When the hexagonal stacking band of 4 layers on (111) in ZnS (zinc monosulfide) in F4̄3m, #216 (for the two interfaces together) is calculated with r²SCAN (remark: not checked against measurements), the fault energy per unit area is 25.4 mJ/m² and the unrelaxed fault energy is 26.2 mJ/m².
When loss of one H from AlH₂(N(CH₃)₂)* to form AlH(N(CH₃)₂)* and H* on Al-terminated Al₃Ti(110) is calculated with harmonic transition-state theory on RPBE//rev-vdW-DF2, the 200 °C forward rate constant, log10(k/s⁻¹) is 9.5, the 300 °C forward rate constant, log10(k/s⁻¹) is 10.2, the 400 °C forward rate constant, log10(k/s⁻¹) is 10.7, the log₁₀(k_−1/s⁻¹), reverse step, per site with θ = 1 for each reacting adsorbate, T = 300 °C is 10.8 and the log10 of the reaction probability per gas-surface collision at 300 °C is 0.0.
We ran r²SCAN on a Ga atom (bonded to 4 O; 3.33 Å from the defect) at an O vacancy (charge +2; the missing O was bonded to 4 In; nearest metals In at 2.0 Å, In at 2.3 Å, In at 2.4 Å, In at 2.4 Å and Ga at 3.3 Å) in non-crystalline In–Ga–Zn oxide with [In]:[Ga]:[Zn] = 3:1:2 (remark: such values missed their lab check; a learned potential made the glass; includes a lasting rearrangement of the glass) and found that its ⁷¹Ga NMR quadrupolar coupling parameter C_Q is 15.3 MHz and its EFG asymmetry parameter η is 0.66.
When an isolated Ga⁰–Y⁰ atom pair (lowest electronic state found, unrestricted calculation) is calculated with scalar-relativistic Hartree-Fock (remark: unlike r2SCAN's), the number of unpaired electrons (nα − nβ) at r = 1 Å is 4, the number of unpaired electrons (nα − nβ) at r = 1.6 Å is 2, the number of unpaired electrons (nα − nβ) at r = 1.8 Å is 2 and the number of unpaired electrons (nα − nβ) at r = 2 Å is 4.
We ran HSE06 ΔSCF on r2SCAN geometries on the Vac(Hf) defect in zircon-type hafnium(IV) silicate (charge -2, atom: O with 1 O at 1.49 Å and 1 Si at 1.70 Å, 1.9 Å from the defect) (remark: such values missed their lab check) and found that its O 1s core-level shift relative to the perfect crystal is 1.61 eV.
When polar Pca2₁ Hf₀.₅Zr₀.₅O₂ containing Cr on 6.25% of cation sites together with compensating O-site vacancies on 1.56% of O sites (cell and ions relaxed to zero stress, single Hf₁₅Zr₁₅Cr₂O₆₃ SQS cell, single-domain state, 1 along the long axis, 3 along P measured from the fluorite phase) is calculated with r²SCAN (remark: not checked against measurements), the stiffness coefficient C44 is 86 GPa, the stiffness coefficient C55 is 73 GPa and the stiffness coefficient C66 is 119 GPa.
When an O atom (neighbours Zn at 1.89 Å (which has 4 O), Zn at 2.02 Å (4 O), In at 2.15 Å (5 O), In at 2.17 Å (6 O); 2.45 Å from the defect) at interstitial H (charge 0; as H on metal; nearest metals Zn at 1.7 Å, Zn at 2.3 Å, Zn at 2.9 Å, Ga at 3.1 Å and In at 3.4 Å) in amorphous InGaZnO4 of low density (5.24 g/cm³) is calculated with HSE06 on r2SCAN geometries (remark: a learned potential made the glass; this form is never the stable one in HSE06), the one-third of the trace of the ¹⁷O hyperfine tensor is -50.7 MHz, the principal ¹⁷O HFCC (smallest in magnitude) is -37.4 MHz, the ¹⁷O hyperfine coupling Ayy (intermediate-magnitude principal value) is -37.6 MHz and the ¹⁷O HFC tensor principal value of greatest magnitude is -77.1 MHz.
We ran r2SCAN+rVV10 on the reaction SiHSiH3(g) + H* → SiH2(SiH3)* (insertion in a surface bond) at a surface Ge atom on hydrogen-terminated Ge(001)-2×1 surface (2.56 nm² supercell) (remark: not checked against measurements; a structure isn't fully relaxed) and found that its energy of reaction, from isolated reactants to product is -3.14 eV.